[r²SCAN+rVV10] F-terminated m-ZrO2(-111) (18.0 F nm⁻²), reaction ZrCl4* → Zr vacancy + ZrCl4(g) at a top Zr atom (originally bonded to already come out onto the surface, 6.4 Å from its site, and has 6 F), 1.33 nm² cell of a rebuilt version of the surface (remark: not checked against measurements; a state may be metastable; the surface has many rebuilt forms, and lower ones may exist; the surface is metastable, as it has a lower form): E_des of the etch product = 2.09 eV
[r2SCAN] amorphous oxide with a metal composition of In:Ga:Zn = 3:1:2, O atom (bonded to 2 In and 1 Ga; 2.85 Å from the defect) at interstitial H (charge +1; as a hydroxyl; nearest metals Zn at 2.2 Å, Ga at 2.5 Å, Ga at 2.8 Å, Zn at 2.8 Å and In at 3.0 Å) (remark: not checked against measurements; a learned potential made the glass; without the cell's charged background, about 0.2 eV higher per unit of positive charge; with the core hole its sign may differ): O 1s binding energy shift in the initial-state approximation, relative to the O mean in the pristine film = -0.47 eV, O 1s binding energy shift in the initial-state approximation, relative to the same atom without the defect = 0.14 eV
[rev-vdW-DF2] CH3CH2CH adsorbed on Ir(211): shortest C–Ir bond length between adsorbate and surface = 2.07 angstrom, longest carbon-hydrogen bond length in the adsorbate = 1.11 angstrom, longest carbon-carbon bond length in the adsorbate = 1.53 angstrom
[rev-vdW-DF2] antiparallel bilayer of SnS2 on GaSe midway between AbbA BaC and AbbA CbA stacking, stacking listed bottom to top, anions in uppercase, layers strained to a common in-plane lattice constant (remark: not checked against measurements): potential step (top vacuum minus bottom vacuum) = -123.8 mV
[RPBE//r²SCAN+rVV10] stepped 4H-SiC(000-1) surface with bilayer steps, H-terminated except at the reaction site, reaction CH3* + H* → CH4(g) (recombinative desorption) at an atom of a step's edge and a top atom bonded to it (Si-CH3 and C-H), 2.62 nm² simulation cell (remark: not checked against measurements): reaction energy including product desorption = 1.85 eV, ΔEr to the adsorbed product state, prior to desorption = 1.95 eV, desorption energy of the gas-phase product = -0.10 eV
[ωB97M-V//ωB97X-D3(BJ)] the gas-phase dissociation PtOF2 → PtOF + F (remark: not checked against measurements; a ground state's spin is unsure): bond dissociation energy (BDE) at 0 K = 2.53 eV
[harmonic transition-state theory on RPBE//rev-vdW-DF2] H-elimination step cyclo[CH(O)CHCHCHCHCH]* → cyclo[CCH(O)CHCHCHCH]* + H* on an Mo(111) slab: log10 k_fwd (s⁻¹) at 200 °C = 6.0, log10 k_fwd (s⁻¹) at 300 °C = 7.2, log10 k_fwd (s⁻¹) at 400 °C = 8.2, log₁₀(k_−1/s⁻¹), reverse step, per site with θ = 1 for each reacting adsorbate, T = 300 °C = 4.5
[ωB97M-V without VV10//ωB97X-D3(BJ)] gaseous Zr(OH)3, name: trihydroxozirconium (remark: not checked against measurements): rotationally averaged electronic polarisability in the static limit = 9.52 Å³
[rev-vdW-DF2] bare AlN(10-10), band of the symmetric Si-C stretch of CH3 bonded to Si (mixed with the skeletal bend at Al bonded to four N; one mode per cell) at the reacting site after the step SiMe3(NMe2) → SiMe3* + NMe2*, slab model with a cell area of 0.9 nm² (remark: the product may have lower forms): average interatomic distance in the bonds that stretch = 1.879 angstrom
[r²SCAN+rVV10] polar orthorhombic Hf0.5Zr0.5O2 (space group Pca2_1) with 6.25% of the cations replaced by Gd and 6.25% by Ta, no applied stress, random alloy modelled by one Hf14Zr14Gd2Ta2O64 SQS, single-domain, axis convention: 1 the longest axis, 3 parallel to P on the fluorite-referenced branch: e33 (clamped-ion) = 0.64 C/m², ionic contribution to the piezoelectric coefficient e33 = -2.24 C/m², clamped-ion elastic constant C33 = 435 GPa
[DD-PBE0] N-for-O substitution in amorphous In-Ga oxide with 3 In to every 1 Ga, O site, d(In–O) = 2.06, 2.07, 2.10 Å in the defect-free cell, EF = E_CBM, chemical potentials from ½N2 and ½O2 (remark: a learned potential made the glass; not checked against measurements, and a related check on crystals missed; a single hole may be bound too weakly; one site in one model): formation energy in charge state 0 = 4.64 eV
[PBEsol on r²SCAN+rVV10 geometries] wurtzite Al0.67Sc0.33N(0001) film sandwiched between two Al(111) electrodes under short-circuit boundary conditions, 8 cation planes thick, ordered alloy with zigzag chains of the rarer cation, fcc Al strained to fit the film, abrupt single-domain model, with 2/3 N added for each outermost cation at its top interface, polarized away from the top interface (remark: not checked against measurements; an electrode reconstructed): normal component of the electric field within the film (negative if directed against the polarisation) = 0.4 MV/cm